We ran DFT-r2SCAN on TiMoRu3Co3 (space group P4mm, #99) and found that its bulk resistivity at room temperature is 32.1 μΩ-cm.
When Hf2GaN (space group R3m, #160) (under 2.5 GPa) is calculated with DFT-r2SCAN, the bulk resistivity at room temperature is 22.5 μΩ-cm.
We ran DFT-r2SCAN on Ti4InC2Se (space group P-6m2, #187) and found that its bulk resistivity at room temperature is 17.6 μΩ-cm.
When LaY4 (space group I4/m, #87) is calculated with DFT-PBEsol, the bulk resistivity at room temperature is 81.3 μΩ-cm.
We ran DFT-PBEsol on MgTi4SnC2 (space group P-6m2) and found that its bulk resistivity at room temperature is 18.1 μΩ-cm.
In experiments on unstrained HfN (NaCl type, Fm-3m), the resistivity is 32 μΩ cm. We ran DFT-PBEsol on δ-HfN (uniaxial strain ε = +1.6% along [111]) and found that its bulk resistivity at room temperature is 11.5 μΩ-cm.
When TiNb2Ta2N5 (space group P3m1, #156) is calculated with DFT-PBEsol, the bulk resistivity at room temperature is 34.1 μΩ-cm.
When TiHfCAs (space group P6_3mc, #186) is calculated with DFT-r2SCAN, the bulk resistivity at room temperature is 45.5 μΩ-cm.